atomic sulfur adsorbed on the scandium-terminated (010) surface of ScSi, c < a < b, 1.7 S nm⁻², lowest-energy position; BEEF-vdW on rescaled rev-vdW-DF2 geometries (remark: the same calculation in rev-vdW-DF2 missed its lab check on pure metals); adsorption energy (S taken from gaseous H2S minus H2, negative if exothermic) -2.15 eV
InP(110) (clean surface), reaction As4(g) → As4* (adsorption of a growth species), 1.47 nm² surface cell; rev-vdW-DF2//r2SCAN+rVV10 (remark: not checked against measurements); adsorption energy (negative if bound) -0.80 eV
B adsorbed on Al/Rh-terminated RhAl(110), boron in the energetically favored site, area density 1.3 nm⁻²; rev-vdW-DF2 (remark: this method missed its lab check on pure metals); adsorption energy (B taken from gaseous BH3 minus 3/2 H2, negative if exothermic) -0.40 eV
B adsorbed on Si/Ti-terminated TiSi(210), axes b < c < a, 1.0 B atoms/nm², most stable site; RPBE on rescaled rev-vdW-DF2 geometries (remark: the same calculation in rev-vdW-DF2 missed its lab check on pure metals); adsorption energy (B taken from gaseous BH3 minus 3/2 H2, negative if exothermic) 0.72 eV
F(ads) on the Pd (111) facet, fluorine in the energetically favored site, area density 1.7 nm⁻²; rev-vdW-DF2 (remark: this method missed its lab check on pure metals); adsorption energy (F taken from gaseous HF minus ½ H2, negative if exothermic) 0.44 eV
atomic S on the Si-terminated Mo3Si(110) surface, 1.5 S atoms/nm², most stable site; BEEF-vdW on rescaled rev-vdW-DF2 geometries (remark: the same calculation in rev-vdW-DF2 missed its lab check on pure metals); adsorption energy (S taken from gaseous H2S minus H2, negative if exothermic) -1.69 eV
GaAs (111)A (clean, 2x2 reconstruction), reaction InCH3(g) → InCH3* (adsorption of a growth species), surface cell area 1.66 nm²; r2SCAN+rVV10 (remark: not checked against measurements); adsorption energy (negative if bound) -1.06 eV
single HF molecule + free-standing graphene with a 6-atom, single-hexagon pore; HSE06-D3(BJ) on r2SCAN+rVV10 geometries (remark: r2SCAN+rVV10 missed its lab check on the few such cases measured; the molecule can also react with the sheet); adsorption energy (in its physisorption well, negative if bound) -0.192 eV
atomic N on the Al-terminated γ-TiAl(110) surface, indices of the four-atom cell, 1.5 N atoms/nm², most stable site; r2SCAN+rVV10 on rescaled rev-vdW-DF2 geometries (remark: the same calculation in rev-vdW-DF2 missed its lab check on pure metals; the slab may have a lower magnetic state); adsorption energy (N taken from gaseous NH3 minus 3/2 H2, negative if exothermic) -1.21 eV
S adsorbed on Ni/Si-terminated NiSi(010), cell axes with b < a < c, 1.7 S/nm², most stable site; r2SCAN+rVV10 on rescaled rev-vdW-DF2 geometries (remark: the same calculation in rev-vdW-DF2 missed its lab check on pure metals); adsorption energy (S taken from gaseous H2S minus H2, negative if exothermic) -2.02 eV